Relaxed structures from a DFT study of Al(CH3CH(CH2)CH3)2(MeCp) adsorbed on Al-terminated D023-ZrAl3(110)

They can include metastable forms and reference structures, such as a clean host or a free molecule. Learned potentials proposed many of the starting structures, and made any amorphous part.

A slab (Al111C14H25Zr30), relaxed in rev-vdW-DF2 with the first 80 atoms held:
180
Lattice="16.5987 0 0 -7.5872 14.7631 0 0 0 30" pbc="T T F"
Al 8.299 0 6
Al 15.389 0.738 6
Al 5.881 1.476 6
Al 12.971 2.215 6
Al 3.462 2.953 6
Al 10.552 3.691 6
Al 1.044 4.429 6
Al 8.134 5.167 6
Al -1.375 5.905 6
Al 5.715 6.643 6
Al -3.794 7.382 6
Al 3.296 8.12 6
Al 10.386 8.858 6
Al 0.878 9.596 6
Al 7.968 10.334 6
Al -1.541 11.072 6
Al 5.549 11.81 6
Al -3.959 12.549 6
Al 3.131 13.287 6
Al -6.378 14.025 6
Al 3.546 0.37 7.417
Zr 10.692 1.2 7.417
Zr 1.07 1.753 7.417
Al 8.216 2.583 7.417
Al -1.292 3.323 7.417
Zr 5.854 4.153 7.417
Zr 12.831 4.705 7.417
Al 3.379 5.535 7.417
Al 10.47 6.275 7.417
Zr 1.017 7.105 7.417
Zr 7.994 7.658 7.417
Al -1.458 8.488 7.417
Al 5.633 9.228 7.417
Zr -3.82 10.058 7.417
Zr 3.157 10.611 7.417
Al 10.303 11.441 7.417
Al 0.796 12.181 7.417
Zr 7.942 13.011 7.417
Zr -1.68 13.563 7.417
Al 5.466 14.393 7.417
Al 8.299 0 8.834
Al 15.389 0.738 8.834
Al 5.881 1.476 8.834
Al 12.971 2.215 8.834
Al 3.462 2.953 8.834
Al 10.552 3.691 8.834
Al 1.044 4.429 8.834
Al 8.134 5.167 8.834
Al -1.375 5.905 8.834
Al 5.715 6.643 8.834
Al -3.794 7.382 8.834
Al 3.296 8.12 8.834
Al 10.386 8.858 8.834
Al 0.878 9.596 8.834
Al 7.968 10.334 8.834
Al -1.541 11.072 8.834
Al 5.549 11.81 8.834
Al -3.959 12.549 8.834
Al 3.131 13.287 8.834
Al -6.378 14.025 8.834
Zr 3.488 0.276 10.25
Al 10.634 1.106 10.25
Al 1.127 1.846 10.25
Zr 8.273 2.676 10.25
Zr -1.349 3.229 10.25
Al 5.797 4.059 10.25
Al 12.889 4.799 10.25
Zr 3.436 5.629 10.25
Zr 10.413 6.182 10.25
Al 0.96 7.012 10.25
Al 8.051 7.752 10.25
Zr -1.401 8.582 10.25
Zr 5.576 9.134 10.25
Al -3.877 9.964 10.25
Al 3.214 10.704 10.25
Zr 10.36 11.534 10.25
Zr 0.738 12.087 10.25
Al 7.885 12.917 10.25
Al -1.623 13.657 10.25
Zr 5.523 14.487 10.25
Al 8.296 0.001 11.582
Al 5.881 1.476 11.584
Al 3.463 2.952 11.583
Al 1.045 4.431 11.581
Al -1.374 5.907 11.583
Al -3.794 7.383 11.582
Al 10.386 8.857 11.583
Al 7.969 10.332 11.582
Al 5.55 11.807 11.582
Al 3.127 13.286 11.578
Al 15.384 0.742 11.701
Al 12.975 2.212 11.694
Al 10.531 3.705 11.723
Al 8.148 5.158 11.721
Al 5.698 6.654 11.723
Al 3.312 8.11 11.722
Al 0.863 9.605 11.722
Al -1.522 11.062 11.724
Al -3.974 12.557 11.722
Al -6.357 14.014 11.723
Zr 10.678 1.19 13.04
Zr 7.939 12.992 13.04
Zr 1.077 1.762 13.056
Zr 5.846 4.143 13.053
Zr 12.837 4.716 13.052
Zr 1.011 7.095 13.054
Zr 8 7.668 13.053
Zr -3.825 10.045 13.053
Zr 3.163 10.619 13.051
Zr -1.673 13.572 13.055
Al 3.499 0.289 13.405
Al 8.26 2.661 13.397
Al -1.349 3.223 13.424
Al 3.427 5.613 13.409
Al 10.42 6.194 13.403
Al -1.412 8.564 13.406
Al 5.587 9.151 13.402
Al 10.353 11.513 13.398
Al 0.75 12.103 13.411
Al 5.531 14.495 13.415
Al 8.304 0.004 14.229
Al 5.881 1.476 14.234
Al 3.46 2.95 14.232
Al 1.041 4.43 14.225
Al -1.373 5.901 14.229
Al 12.804 7.377 14.232
Al 10.387 8.855 14.232
Al 7.97 10.337 14.232
Al 5.55 11.814 14.225
Al 3.143 13.29 14.22
Al 12.949 2.235 14.545
Al 10.533 3.695 14.548
Al -6.364 14.008 14.548
Al 15.415 0.718 14.563
Al 8.142 5.16 14.556
Al 5.704 6.651 14.559
Al 3.311 8.113 14.558
Al 0.865 9.604 14.557
Al -1.529 11.064 14.562
Al -3.968 12.551 14.557
H 5.954 13.722 16.623
H 11.655 0.887 16.742
C 12.709 1.017 16.993
H 3.229 13.517 17.021
C 6.114 14.729 17.019
C 14.979 0.615 17.16
C 13.388 2.255 17.201
H 0.197 2.734 17.2
H 1.198 12.101 17.176
H 15.928 0.098 17.309
C 14.777 2.003 17.325
H 12.912 3.226 17.338
H -1.048 4.008 17.254
H 1.043 14.612 17.487
C -0.771 3.016 17.64
H 2.643 11.212 17.712
C 1.981 12.058 17.952
C 2.764 13.372 18.023
H 9.929 0.751 18.3
C 1.815 14.546 18.271
H -0.626 3.112 18.73
H 1.493 11.847 18.918
H 4.431 12.365 18.99
Al 5.277 14.716 18.975
C 3.884 13.326 19.082
H 1.3 14.421 19.238
H 7.392 13.121 19.737
H 15.885 0.669 19.811
H 3.432 13.302 20.091
H 13.829 1.93 20.327
C 13.831 0.834 20.447
C 15.272 0.328 20.665
C 7.737 13.561 20.692
H 8.758 13.189 20.862
H 13.243 0.631 21.364
H 7.095 13.161 21.495
C 15.885 0.911 21.941
H -0.732 2.011 21.922
H 0.332 0.59 22.07
H 15.319 0.582 22.828

A slab (Al111C14H25Zr30), relaxed in rev-vdW-DF2 with the first 80 atoms held:
180
Lattice="16.5987 0 0 -7.5872 14.7631 0 0 0 30" pbc="T T F"
Al 8.299 0 6
Al 15.389 0.738 6
Al 5.881 1.476 6
Al 12.971 2.215 6
Al 3.462 2.953 6
Al 10.552 3.691 6
Al 1.044 4.429 6
Al 8.134 5.167 6
Al -1.375 5.905 6
Al 5.715 6.643 6
Al -3.794 7.382 6
Al 3.296 8.12 6
Al 10.386 8.858 6
Al 0.878 9.596 6
Al 7.968 10.334 6
Al -1.541 11.072 6
Al 5.549 11.81 6
Al -3.959 12.549 6
Al 3.131 13.287 6
Al -6.378 14.025 6
Al 3.546 0.37 7.417
Zr 10.692 1.2 7.417
Zr 1.07 1.753 7.417
Al 8.216 2.583 7.417
Al -1.292 3.323 7.417
Zr 5.854 4.153 7.417
Zr 12.831 4.705 7.417
Al 3.379 5.535 7.417
Al 10.47 6.275 7.417
Zr 1.017 7.105 7.417
Zr 7.994 7.658 7.417
Al -1.458 8.488 7.417
Al 5.633 9.228 7.417
Zr -3.82 10.058 7.417
Zr 3.157 10.611 7.417
Al 10.303 11.441 7.417
Al 0.796 12.181 7.417
Zr 7.942 13.011 7.417
Zr -1.68 13.563 7.417
Al 5.466 14.393 7.417
Al 8.299 0 8.834
Al 15.389 0.738 8.834
Al 5.881 1.476 8.834
Al 12.971 2.215 8.834
Al 3.462 2.953 8.834
Al 10.552 3.691 8.834
Al 1.044 4.429 8.834
Al 8.134 5.167 8.834
Al -1.375 5.905 8.834
Al 5.715 6.643 8.834
Al -3.794 7.382 8.834
Al 3.296 8.12 8.834
Al 10.386 8.858 8.834
Al 0.878 9.596 8.834
Al 7.968 10.334 8.834
Al -1.541 11.072 8.834
Al 5.549 11.81 8.834
Al -3.959 12.549 8.834
Al 3.131 13.287 8.834
Al -6.378 14.025 8.834
Zr 3.488 0.276 10.25
Al 10.634 1.106 10.25
Al 1.127 1.846 10.25
Zr 8.273 2.676 10.25
Zr -1.349 3.229 10.25
Al 5.797 4.059 10.25
Al 12.889 4.799 10.25
Zr 3.436 5.629 10.25
Zr 10.413 6.182 10.25
Al 0.96 7.012 10.25
Al 8.051 7.752 10.25
Zr -1.401 8.582 10.25
Zr 5.576 9.134 10.25
Al -3.877 9.964 10.25
Al 3.214 10.704 10.25
Zr 10.36 11.534 10.25
Zr 0.738 12.087 10.25
Al 7.885 12.917 10.25
Al -1.623 13.657 10.25
Zr 5.523 14.487 10.25
Al 3.128 13.291 11.543
Al 8.305 0.002 11.596
Al 5.887 1.477 11.558
Al 3.46 2.953 11.58
Al 1.044 4.43 11.582
Al -1.377 5.903 11.58
Al 12.804 7.379 11.564
Al 10.387 8.859 11.58
Al 7.971 10.332 11.58
Al 5.551 11.816 11.561
Al 15.378 0.744 11.722
Al 12.983 2.198 11.718
Al 10.53 3.692 11.722
Al 8.144 5.159 11.719
Al 5.696 6.657 11.718
Al 3.309 8.109 11.718
Al 0.859 9.609 11.724
Al -1.522 11.067 11.723
Al -3.971 12.558 11.72
Al -6.357 14.014 11.719
Zr 1.078 1.763 13.05
Zr 5.833 4.149 13.043
Zr 12.822 4.691 13.045
Zr 8 7.669 13.048
Zr -3.821 10.046 13.049
Zr 3.168 10.621 13.04
Zr 7.95 12.99 13.046
Zr 10.704 1.2 13.127
Zr 1.007 7.099 13.05
Zr -1.667 13.587 13.05
Al 3.489 0.286 13.405
Al 8.247 2.663 13.395
Al -1.356 3.224 13.435
Al 3.417 5.619 13.407
Al 10.411 6.17 13.428
Al -1.403 8.576 13.412
Al 5.584 9.138 13.407
Al 10.362 11.514 13.409
Al 0.761 12.13 13.441
Al 5.545 14.466 13.392
Al 5.842 1.496 14.181
Al 3.447 2.962 14.229
Al 1.03 4.43 14.23
Al -1.388 5.902 14.219
Al -3.788 7.373 14.19
Al 10.393 8.847 14.224
Al 7.981 10.324 14.229
Al 5.578 11.785 14.192
Al 3.182 13.263 14.163
Al 8.296 0.037 14.31
Al 8.116 5.164 14.541
Al 15.397 0.725 14.553
Al 12.98 2.194 14.645
Al 5.699 6.65 14.555
Al 3.3 8.12 14.557
Al 0.877 9.613 14.563
Al -1.526 11.077 14.557
Al -3.954 12.554 14.557
Al -6.362 14.015 14.555
Al 10.515 3.687 14.66
H 7.449 0.463 16.195
Al 10.36 0.562 16.166
H 3.288 12.774 16.275
H 4.767 13.699 16.459
H 12.491 6.158 16.611
H 10.709 6.139 16.726
C 8.374 0.634 16.796
C 3.723 13.638 16.839
H 13.864 3.803 16.907
H 8.308 1.728 16.97
C 12.856 3.421 17.07
C 11.666 4.232 17.112
C 11.636 5.726 17.153
H 1.065 12.682 17.199
H -0.673 13.038 17.195
C 12.516 2.105 17.381
C 10.589 3.377 17.37
H 13.214 1.281 17.515
C 11.081 2.026 17.551
H 9.568 3.703 17.568
H 3.436 11.017 17.694
H 5.156 11.461 17.797
C 0.252 13.137 17.788
C 0.519 14.613 18.096
H 11.704 6.068 18.2
H 6.01 0.417 18.253
H 10.643 1.399 18.339
C 4.168 11.604 18.271
C 3.799 13.094 18.293
H 0.126 12.549 18.71
H 5.811 13.822 18.691
H 2.809 13.18 18.77
H 1.409 14.678 18.752
C 6.926 0.456 18.866
H 7.115 1.51 19.121
C 4.809 13.856 19.154
H 12.127 0.147 19.301
H 4.219 11.186 19.289
H -0.856 14.671 19.8
H 4.891 13.395 20.15

A slab (Al111C14H25Zr30), relaxed in rev-vdW-DF2 with the first 80 atoms held:
180
Lattice="16.5987 0 0 -7.5872 14.7631 0 0 0 30" pbc="T T F"
Al 8.299 0 6
Al 15.389 0.738 6
Al 5.881 1.476 6
Al 12.971 2.215 6
Al 3.462 2.953 6
Al 10.552 3.691 6
Al 1.044 4.429 6
Al 8.134 5.167 6
Al -1.375 5.905 6
Al 5.715 6.643 6
Al -3.794 7.382 6
Al 3.296 8.12 6
Al 10.386 8.858 6
Al 0.878 9.596 6
Al 7.968 10.334 6
Al -1.541 11.072 6
Al 5.549 11.81 6
Al -3.959 12.549 6
Al 3.131 13.287 6
Al -6.378 14.025 6
Al 3.546 0.37 7.417
Zr 10.692 1.2 7.417
Zr 1.07 1.753 7.417
Al 8.216 2.583 7.417
Al -1.292 3.323 7.417
Zr 5.854 4.153 7.417
Zr 12.831 4.705 7.417
Al 3.379 5.535 7.417
Al 10.47 6.275 7.417
Zr 1.017 7.105 7.417
Zr 7.994 7.658 7.417
Al -1.458 8.488 7.417
Al 5.633 9.228 7.417
Zr -3.82 10.058 7.417
Zr 3.157 10.611 7.417
Al 10.303 11.441 7.417
Al 0.796 12.181 7.417
Zr 7.942 13.011 7.417
Zr -1.68 13.563 7.417
Al 5.466 14.393 7.417
Al 8.299 0 8.834
Al 15.389 0.738 8.834
Al 5.881 1.476 8.834
Al 12.971 2.215 8.834
Al 3.462 2.953 8.834
Al 10.552 3.691 8.834
Al 1.044 4.429 8.834
Al 8.134 5.167 8.834
Al -1.375 5.905 8.834
Al 5.715 6.643 8.834
Al -3.794 7.382 8.834
Al 3.296 8.12 8.834
Al 10.386 8.858 8.834
Al 0.878 9.596 8.834
Al 7.968 10.334 8.834
Al -1.541 11.072 8.834
Al 5.549 11.81 8.834
Al -3.959 12.549 8.834
Al 3.131 13.287 8.834
Al -6.378 14.025 8.834
Zr 3.488 0.276 10.25
Al 10.634 1.106 10.25
Al 1.127 1.846 10.25
Zr 8.273 2.676 10.25
Zr -1.349 3.229 10.25
Al 5.797 4.059 10.25
Al 12.889 4.799 10.25
Zr 3.436 5.629 10.25
Zr 10.413 6.182 10.25
Al 0.96 7.012 10.25
Al 8.051 7.752 10.25
Zr -1.401 8.582 10.25
Zr 5.576 9.134 10.25
Al -3.877 9.964 10.25
Al 3.214 10.704 10.25
Zr 10.36 11.534 10.25
Zr 0.738 12.087 10.25
Al 7.885 12.917 10.25
Al -1.623 13.657 10.25
Zr 5.523 14.487 10.25
Al 8.3 -0.001 11.581
Al 5.882 1.477 11.585
Al 3.461 2.952 11.584
Al 1.044 4.428 11.576
Al -1.376 5.906 11.58
Al -3.793 7.381 11.581
Al 10.386 8.854 11.582
Al 7.968 10.335 11.583
Al 5.549 11.811 11.585
Al 3.13 13.286 11.583
Al 15.374 0.747 11.709
Al 12.985 2.206 11.721
Al 10.533 3.702 11.722
Al 8.148 5.158 11.722
Al 5.699 6.653 11.722
Al 3.313 8.109 11.723
Al 0.863 9.605 11.722
Al -1.52 11.059 11.72
Al -3.966 12.553 11.707
Al -6.363 14.016 11.708
Zr 10.68 1.19 13.05
Zr 1.067 1.753 13.05
Zr -3.824 10.038 13.045
Zr -1.666 13.573 13.048
Zr 5.846 4.143 13.053
Zr 12.834 4.719 13.051
Zr 1.011 7.092 13.051
Zr 7.999 7.669 13.053
Zr 3.165 10.621 13.053
Zr 7.941 13.01 13.054
Al 3.49 0.278 13.413
Al 8.26 2.66 13.406
Al -1.346 3.243 13.412
Al 3.428 5.616 13.412
Al 10.42 6.199 13.406
Al -1.409 8.562 13.404
Al 5.584 9.149 13.409
Al 10.359 11.533 13.431
Al 0.751 12.101 13.406
Al 5.51 14.474 13.406
Al 8.3 -0.001 14.232
Al 5.877 1.475 14.235
Al 3.461 2.951 14.227
Al 1.045 4.425 14.216
Al -1.376 5.903 14.227
Al -3.794 7.38 14.232
Al 10.385 8.861 14.229
Al 7.97 10.34 14.227
Al 5.557 11.814 14.233
Al 3.133 13.287 14.232
Al 15.362 0.748 14.54
Al 12.969 2.211 14.545
Al -3.94 12.532 14.506
Al 10.538 3.698 14.556
Al 8.143 5.161 14.558
Al 5.704 6.65 14.561
Al 3.305 8.114 14.562
Al 0.869 9.599 14.559
Al -1.525 11.06 14.555
Al -6.369 14.025 14.597
H 1.532 1.943 16.687
H 10.405 11.684 16.909
H -4.981 14.218 17.008
C 1.057 1.076 17.149
C -6.038 14.486 17.054
H 0.167 3.796 17.185
H 8.674 11.606 17.331
C -0.373 0.966 17.384
H 15.518 1.795 17.399
H 0.205 5.551 17.421
C 9.503 13.591 17.357
C 8.332 14.362 17.547
C 9.623 12.114 17.555
H 2.698 3.573 17.8
H 7.348 13.959 17.787
C 0.078 4.591 17.946
H 2.735 5.344 17.891
H -0.948 4.56 18.345
C 2.54 4.432 18.476
H 9.891 11.878 18.6
C 1.122 4.43 19.054
Al 0.984 1.348 19.228
H 3.688 0.985 19.292
H 3.298 4.371 19.273
H -4.798 13.429 19.285
H 1.036 5.323 19.703
C 0.863 3.189 19.93
H -2.725 14.647 20.029
C 3.855 0.309 20.153
C -4.805 13.983 20.242
H -0.141 3.273 20.394
H -6.976 13.806 20.376
C -6.209 14.596 20.428
H 1.563 3.198 20.788
H 3.861 0.929 21.065
H -3.49 12.512 21.192
H -5.229 12.188 21.41
C -4.472 12.984 21.354
H 1.312 0.245 21.455
H -4.446 13.49 22.333

A slab (Al111C14H25Zr30), relaxed in rev-vdW-DF2 with the first 80 atoms held:
180
Lattice="16.5987 0 0 -7.5872 14.7631 0 0 0 30" pbc="T T F"
Al 8.299 0 6
Al 15.389 0.738 6
Al 5.881 1.476 6
Al 12.971 2.215 6
Al 3.462 2.953 6
Al 10.552 3.691 6
Al 1.044 4.429 6
Al 8.134 5.167 6
Al -1.375 5.905 6
Al 5.715 6.643 6
Al -3.794 7.382 6
Al 3.296 8.12 6
Al 10.386 8.858 6
Al 0.878 9.596 6
Al 7.968 10.334 6
Al -1.541 11.072 6
Al 5.549 11.81 6
Al -3.959 12.549 6
Al 3.131 13.287 6
Al -6.378 14.025 6
Al 3.546 0.37 7.417
Zr 10.692 1.2 7.417
Zr 1.07 1.753 7.417
Al 8.216 2.583 7.417
Al -1.292 3.323 7.417
Zr 5.854 4.153 7.417
Zr 12.831 4.705 7.417
Al 3.379 5.535 7.417
Al 10.47 6.275 7.417
Zr 1.017 7.105 7.417
Zr 7.994 7.658 7.417
Al -1.458 8.488 7.417
Al 5.633 9.228 7.417
Zr -3.82 10.058 7.417
Zr 3.157 10.611 7.417
Al 10.303 11.441 7.417
Al 0.796 12.181 7.417
Zr 7.942 13.011 7.417
Zr -1.68 13.563 7.417
Al 5.466 14.393 7.417
Al 8.299 0 8.834
Al 15.389 0.738 8.834
Al 5.881 1.476 8.834
Al 12.971 2.215 8.834
Al 3.462 2.953 8.834
Al 10.552 3.691 8.834
Al 1.044 4.429 8.834
Al 8.134 5.167 8.834
Al -1.375 5.905 8.834
Al 5.715 6.643 8.834
Al -3.794 7.382 8.834
Al 3.296 8.12 8.834
Al 10.386 8.858 8.834
Al 0.878 9.596 8.834
Al 7.968 10.334 8.834
Al -1.541 11.072 8.834
Al 5.549 11.81 8.834
Al -3.959 12.549 8.834
Al 3.131 13.287 8.834
Al -6.378 14.025 8.834
Zr 3.488 0.276 10.25
Al 10.634 1.106 10.25
Al 1.127 1.846 10.25
Zr 8.273 2.676 10.25
Zr -1.349 3.229 10.25
Al 5.797 4.059 10.25
Al 12.889 4.799 10.25
Zr 3.436 5.629 10.25
Zr 10.413 6.182 10.25
Al 0.96 7.012 10.25
Al 8.051 7.752 10.25
Zr -1.401 8.582 10.25
Zr 5.576 9.134 10.25
Al -3.877 9.964 10.25
Al 3.214 10.704 10.25
Zr 10.36 11.534 10.25
Zr 0.738 12.087 10.25
Al 7.885 12.917 10.25
Al -1.623 13.657 10.25
Zr 5.523 14.487 10.25
Al 8.296 -0.001 11.581
Al 5.88 1.476 11.583
Al 3.463 2.952 11.583
Al 1.046 4.43 11.582
Al -1.373 5.908 11.58
Al -3.795 7.383 11.582
Al 10.386 8.858 11.583
Al 7.969 10.332 11.583
Al 5.55 11.807 11.583
Al 3.128 13.286 11.582
Al 15.38 0.744 11.706
Al 12.973 2.213 11.691
Al 10.531 3.705 11.72
Al 8.148 5.158 11.722
Al 5.698 6.654 11.723
Al 3.312 8.11 11.721
Al 0.862 9.605 11.721
Al -1.523 11.062 11.723
Al -3.975 12.558 11.722
Al -6.359 14.014 11.724
Zr 10.677 1.189 13.039
Zr 12.837 4.72 13.049
Zr 7.938 12.997 13.047
Zr 1.074 1.76 13.058
Zr 5.846 4.142 13.053
Zr 1.011 7.095 13.053
Zr 7.999 7.669 13.054
Zr -3.825 10.046 13.052
Zr 3.162 10.619 13.053
Zr -1.674 13.573 13.053
Al 3.497 0.289 13.403
Al 8.259 2.66 13.403
Al -1.352 3.222 13.432
Al 3.427 5.612 13.406
Al 10.42 6.199 13.401
Al -1.412 8.566 13.406
Al 5.586 9.152 13.405
Al 10.352 11.516 13.398
Al 0.747 12.103 13.405
Al 5.529 14.493 13.417
Al 8.301 0.002 14.231
Al 5.878 1.474 14.233
Al 3.458 2.949 14.233
Al 1.041 4.43 14.225
Al -1.374 5.904 14.223
Al 12.803 7.38 14.232
Al 10.386 8.859 14.232
Al 7.968 10.339 14.232
Al 5.546 11.819 14.228
Al 3.133 13.288 14.226
Al 12.942 2.23 14.517
Al 10.535 3.7 14.54
Al -6.363 14.01 14.549
Al 15.412 0.719 14.602
Al 8.142 5.161 14.556
Al 5.704 6.651 14.56
Al 3.31 8.111 14.556
Al 0.864 9.604 14.557
Al -1.53 11.066 14.559
Al -3.968 12.552 14.556
H 4.531 14.647 16.61
H -0.798 3.759 16.773
C 12.996 0.391 17.02
H 6.98 13.573 16.957
C 6.726 14.628 17.042
C 13.136 1.851 17.146
H 12.327 2.585 17.114
C 15.231 0.93 17.222
H 10.256 1.607 17.176
H 7.822 2 17.346
C 14.508 2.148 17.334
H -0.299 0.822 17.408
C -1.506 3.497 17.58
H 14.317 4.274 17.612
H 8.226 0.312 17.754
H 9.475 3.872 17.825
C 8.343 1.359 18.077
C 9.823 1.742 18.189
H -0.94 3.525 18.525
C 9.956 3.219 18.571
H 11.008 3.537 18.664
Al 12.546 0.796 19.036
H 7.837 1.47 19.05
H 2.679 14.553 19.042
C 10.58 0.844 19.189
H 9.474 3.406 19.545
H 5.208 12.875 19.618
H 7.533 13.751 19.651
H 10.268 1.095 20.22
C 13.897 0.573 20.45
H 14.707 1.316 20.355
C 5.805 12.852 20.548
C 6.906 13.917 20.546
H 6.22 11.837 20.635
H 13.384 0.808 21.404
H 5.113 13.006 21.393
H 8.267 12.772 21.823
C 7.802 13.769 21.779
H 8.606 14.52 21.776
H 7.215 13.909 22.701
